First-principles data

Compound & Space group & Functional & Result \\
\hline
Na$_2$ZnGeO$_4$ & C222$_1$, #20 & MACE-MPA-0+D3(BJ) (machine-learned potential) & ΔE$_f$ -1.9 eV atom⁻¹ \\
Ag$_2$BiGaO$_4$ & P-3m1, #164 & PBEsol & lowest Γ-point phonon frequency excluding acoustic modes (imaginary reported as negative) 26.89 1/cm \\